Q: What does PBEsol+SOC give for HoMn2Si2 (I4/mmm)?
A: The density of states within about 0.4 eV of the Fermi level is 1.330 states/eV per atom, the largest spin moment on one atom is 3.495 μB and the largest orbital moment on one atom, in size is 3.518 μB.

Q: What does DFT (PBEsol) give for LuSc₃Nb₄Si₄ (I4mm, tetragonal)?
A: The density of states within about 0.4 eV of the Fermi level is 0.782 states/eV per atom and the highest zone-centre vibration of the computed cell is 341.2 cm⁻¹.

Q: What does r2SCAN meta-GGA give for a substitutional Al impurity at the Si site in CaZn₂Si₂ (I4/mmm, tetragonal) (1/10 substitution)?
A: The density of states within about 0.4 eV of the Fermi level is 0.174 states/eV per atom.

Q: What does GFN1-xTB (tight binding) give for a substitutional P impurity at the Si site (next to 3 C) in Ge₂SiC (Pm, monoclinic) (1/6 substitution)?
A: The density of states within about 0.4 eV of the Fermi level is 0.180 states/eV per atom.

Task: estimate the DFT-LDA result for a substitutional S impurity at the N site in Ti₃Ga₂N (P4₁32, cubic) (1/4 substitution).
Answer: density of states within about 0.4 eV of the Fermi level 0.654 states/eV per atom

Q: What does TPSS give for a substitutional W impurity at the vanadium site in NbV₂C (Cmcm, orthorhombic) (1/12 substitution)?
A: The density of states within about 0.4 eV of the Fermi level is 0.480 states/eV per atom.

Q: What does r2SCAN meta-GGA give for a neutral missing Cu atom (next to 6 Co, 2 Cu and 4 Ni) in Co₅Ni₃Cu₂ (Pm, monoclinic) (40-site supercell)?
A: The density of states within about 0.4 eV of the Fermi level is 0.913 states/eV per atom, the spin polarisation near the Fermi level is -70.40 % and the largest spin moment on one atom is 2.004 μB.

Task: estimate the DFT (PBEsol) result for a neutral missing W atom (site 2 of 2) in W₂Mo₃AlN₆ (P3m1, trigonal) (48-site supercell).
Answer: density of states within about 0.4 eV of the Fermi level 0.520 states/eV per atom

Task: estimate the HSE06 hybrid DFT result for AuAgBiSe₃ (P2₁/m, monoclinic).
Answer: density of states within about 0.4 eV of the Fermi level 0.361 states/eV per atom

Task: estimate the r2SCAN meta-GGA result for a substitutional Er impurity at the Ti site in Ti₂InN MAX phase (1/16 substitution).
Answer: density of states within about 0.4 eV of the Fermi level 0.596 states/eV per atom, spin polarisation near the Fermi level -12.99 %, net spin moment of the cell 2.527 μB and largest spin moment on one atom 2.700 μB

Task: estimate the r²SCAN+SOC result for YbNiSb (F-43m) (remark: 4f moments left out).
Answer: density of states within about 0.4 eV of the Fermi level 0.922 states/eV per atom and largest spin moment on one atom 0.029 μB

Q: What does HSE03 give for neutral O at an interstitial site in Sr₂MgAu₄Ge₃ (P4̄m2, tetragonal) (30-site supercell)?
A: The density of states within about 0.4 eV of the Fermi level is 0.332 states/eV per atom.

Q: What does DFT (PBEsol) give for a neutral missing In atom (site 5 of 5) in In₁₂SnBi₃ (P4/mmm, tetragonal) (32-site supercell) (remark: doubtful)?
A: The density of states within about 0.4 eV of the Fermi level is 0.445 states/eV per atom.

Q: What does LAK give for Nb₄B₂SnP (P6̄m2, hexagonal)?
A: The density of states within about 0.4 eV of the Fermi level is 0.344 states/eV per atom.

Task: estimate the HSE06 hybrid DFT result for Zr₂PdGe₂ (C2/m, monoclinic).
Answer: density of states within about 0.4 eV of the Fermi level 0.354 states/eV per atom

Q: What does DFT-LDA give for Heusler FeCo₂Ga?
A: The density of states within about 0.4 eV of the Fermi level is 0.654 states/eV per atom, the spin polarisation near the Fermi level is -29.59 % and the largest spin moment on one atom is 2.660 μB.

Q: What does r2SCAN meta-GGA give for a neutral missing Sn atom in Rh₅Sn (Cmmm, orthorhombic) (36-site supercell)?
A: The density of states within about 0.4 eV of the Fermi level is 1.216 states/eV per atom.

Q: What does MS-B86bl give for a neutral Pd self-interstitial in Ca₂Pd₉Sb₄ (P3̄m1, trigonal) (45-site supercell)?
A: The density of states within about 0.4 eV of the Fermi level is 0.476 states/eV per atom.

Task: estimate the DFT (PBEsol) result for a neutral Co-on-Hf antisite in Hf₂Co₃Si₄ (P2₁/c, monoclinic) (36-site supercell).
Answer: density of states within about 0.4 eV of the Fermi level 0.522 states/eV per atom, spin polarisation near the Fermi level -2.13 %, net spin moment of the cell 1.027 μB and largest spin moment on one atom 0.759 μB

Q: What does HSE06 hybrid DFT give for Sr₄AgAu₃Bi₄ (P4̄3m, cubic) (remark: doubtful)?
A: The density of states within about 0.4 eV of the Fermi level is 0.068 states/eV per atom.

Q: What does r2SCAN meta-GGA give for Ti₂Co₂Cu (P4/mbm, tetragonal)?
A: The density of states within about 0.4 eV of the Fermi level is 0.700 states/eV per atom, the shear modulus (Hill average) is 69.46 GPa, the Young's modulus (Hill average) is 183.8 GPa, the elastic constant C11 is 248.6 GPa, the elastic constant C12 is 148.0 GPa and the elastic constant C13 is 118.0 GPa.

Task: estimate the DFT-LDA result for a neutral Cu-on-Sn antisite in Ag₂CuSnSe₄ (I4̄, tetragonal) (32-site supercell).
Answer: density of states within about 0.4 eV of the Fermi level 0.590 states/eV per atom

Task: estimate the DFT-LDA result for Ti₃Ni₂Si₃ (Cmcm, orthorhombic).
Answer: density of states within about 0.4 eV of the Fermi level 0.672 states/eV per atom

Task: estimate the TM result for Fe₃ZnAl₄ (P4/mmm, tetragonal) (remark: doubtful).
Answer: density of states within about 0.4 eV of the Fermi level 0.669 states/eV per atom, spin polarisation near the Fermi level 4.76 % and largest spin moment on one atom 2.010 μB

Q: What does AM05 give for a substitutional In impurity at the Ga site (site 1 of 2) in Mg₂Ga (P31c, trigonal) (1/18 substitution)?
A: The density of states within about 0.4 eV of the Fermi level is 0.339 states/eV per atom.

Q: What does HSE12s give for MgY₂In₉ (P4/mmm, tetragonal)?
A: The density of states within about 0.4 eV of the Fermi level is 0.397 states/eV per atom.

Q: What does HSE06 hybrid DFT give for a substitutional Co impurity at the Pt site (next to 8 Al, 1 Cu, 4 Ni and 1 Pt) in Pt₂Ni₃CuAl₆ (Cm, monoclinic) (1/6 substitution)?
A: The density of states within about 0.4 eV of the Fermi level is 0.249 states/eV per atom.

Task: estimate the r²SCAN+D4 result for a neutral As self-interstitial in Ga₃AlN₃As (Pm, monoclinic) (32-site supercell).
Answer: density of states within about 0.4 eV of the Fermi level 0.104 states/eV per atom

Task: estimate the r²SCAN+D3(BJ) result for a substitutional W impurity at the Ta site in HfTaSe (P4/nmm, tetragonal) (1/8 substitution).
Answer: density of states within about 0.4 eV of the Fermi level 0.479 states/eV per atom

Task: estimate the r²SCAN+SOC result for AlPtPd₂ (C2/m, monoclinic).
Answer: density of states within about 0.4 eV of the Fermi level 0.688 states/eV per atom

Q: What does r2SCAN meta-GGA give for Ti₃VMn₄ (P4/mmm, tetragonal)?
A: The density of states within about 0.4 eV of the Fermi level is 1.021 states/eV per atom.

Task: estimate the DFT-LDA result for a neutral Ag-on-Cl antisite in Cs₂AgPbCl₆ (I4/m, tetragonal) (40-site supercell).
Answer: density of states within about 0.4 eV of the Fermi level 0.158 states/eV per atom